{"compound": "rhombohedral Cu₃Mn₃Te₈", "space_group": "R3̄m", "method": "DFT (r2SCAN)", "formation energy [eV/atom]": -0.3}